Simulation summary

hybrid DFT (HSE06) predicts that the (110) facet of Au₃Ge₂ [P1̄] (8.9 Å thick film) (remark: doubtful) has a DOS within ~0.2 eV of EF of 0.274 states/eV per atom.
rVV10 gives a substitutional bismuth impurity at the selenium site (Bi_Se) (next to 1 Pt and 2 Sn) in PtSe₈Sn₂V [P2/m] (1 in every 16 substituted) a DOS within ~0.4 eV of EF of 0.481 states/eV per atom, a spin polarisation in the vicinity of the Fermi level of 29.48 %, a total magnetic moment per cell of 1.738 μ_B and a largest atomic spin magnetic moment of 1.373 μ_B.
DFT (r2SCAN) predicts that Ta [Fd-3m] has a DOS within ~0.4 eV of EF of 1.087 states/eV per atom.
MACE-MPA-0 (machine-learned potential) gives Ge substituting for Ga in Ti3GaCN [P-3m1] (1 in 8) a substitution energy of -0.14 eV.
rigid-ion Morse (force field) gives the (100) facet of O₆TiZr₂ [P4₂/mnm] (4.8 Å thick film) a specific surface energy of 2.25 J/m^2.
HSE06+D3(BJ) predicts that Pb substituting for As (3-fold site) in As3Se2 [R-3m] (1 in 21) has a substitution energy of -0.37 eV.
hybrid DFT (HSE06) predicts that the (112̄0) facet of ordered PbS₀.₅Te₀.₅ [R3m] (6.4 Å thick film) has an average nearest-neighbor distance ⟨dNN⟩ of 2.783 Å, a slab thickness d between the centres of the outermost atoms of 4.590 Å and a minimum interatomic distance of 2.616 Å.
DFT (r2SCAN) predicts that a substitutional manganese impurity at the nickel site (MnNi) in N₂NiY₂ [I4/mmm] (1 in every 5 substituted) has a substitution energy of 0.03 eV.
DFT (PBEsol) gives neutral nitrogen in an interstitial position (Nᵢ) in Co₂Sb₃ [R3̄c] (Co-rich case, periodic cell with 30 atoms) a defect formation energy of 1.44 eV.
MACE-MPA-0+D3(BJ) (machine-learned potential) gives BaTa2As2O11 [R-3m] an enthalpy of formation of -2.42 eV/atom.
CAM-B3LYP predicts that Al₄As₄K₃O₂Rb [P1] has a theoretical electronic band gap of 5.28 eV.
N12 predicts that TiMo8 [C2/m] has a DOS within ~0.2 eV of EF of 0.591 states/eV per atom.
r2SCAN+D4 gives ordered In₀.₅Al₀.₅N [Pmn2₁] a theoretical largest spacing between adjacent energy levels near the Fermi level of 1.493 eV and a theoretical highest occupied to lowest unoccupied eigenvalue gap of 1.493 eV. Experimentally, In0.5Al0.5N (alloy, wurtzite, P63mc) has an optical gap of 2.56 eV (film, sputtered on sapphire, degenerate n-type 10^20-10^21 cm-3, Burstein-Moss shifted).
SevenNet-0 (machine-learned potential) gives Cd₅SeTe₇Zn₃ [Pmm2] a cell volume per atom of 32.8 Å^3/atom.
r2SCAN+D3(BJ)-ATM predicts that RuTi₂ [Cmcm] has an enthalpy of formation of -0.58 eV/atom.
DFT (r2SCAN) gives a neutral palladium antisite on the platinum site (PdPt) in Al₄Ca₂Pd₃Pt [P4̄m2] (40-site supercell) a mean outward relaxation of the nearest neighbours around the defect of 0.010 Å and a max. displacement of host atoms of 0.014 Å.
DFT (r2SCAN) gives the (010) facet of Mo₂Ta₂W [Fmm2] (4.6 Å thick film) a specific surface energy of 2.89 J/m^2.
DFT (r2SCAN) predicts that In substituting for Zn in La2Zn2AsSbO2 [P4mm] (1 in 8) (remark: doubtful) has a substitution energy of 1.17 eV.
hybrid DFT (HSE06) predicts that AuRbS₂Se [C2/c] has a minimum interatomic distance of 2.226 Å.
hybrid DFT (HSE06) predicts that the (101̄0) facet of IrMg₃Y₃Zn₂ [P6̄2m] (12.3 Å thick film) has a theoretical electronic band gap of 0.00 eV.
DFT (r2SCAN) predicts that a substitutional tin impurity at the cobalt site (SnCo) in Co₂GeMn [Fm3̄m] (1 in every 16 substituted) has a DOS within ~0.4 eV of EF of 0.313 states/eV per atom, a spin polarisation in the vicinity of the Fermi level of 40.74 %, a total magnetic moment per cell of 44.97 μ_B and a largest atomic spin magnetic moment of 3.462 μ_B.
DFT (r2SCAN) predicts that a substitutional gold impurity at the copper site (AuCu) in BC₄CuN₄ [P4̄3m] (1 in every 4 substituted) has an a-axis lattice constant of 5.463 Å, an average distance from the dopant site to its 4 nearest neighbors of 2.361 Å and a volume change per atom of 4.219 %.
MS-PBEl gives a substitutional aluminum impurity at the gallium site (AlGa) (next to 1 Ga and 3 Se) in Ga₃InS₂Se₂ [P3̄m1] (1 in every 18 substituted) (remark: doubtful: it includes the strain energy of another functional's geometry) a substitution energy of -0.45 eV.
vdW-DF-cx predicts that the (100) surface of Ba2HgSb2 [Cmc21] (9.7 Å film) (remark: doubtful: it includes the strain energy of another functional's geometry) has a specific surface energy of 0.80 J/m^2.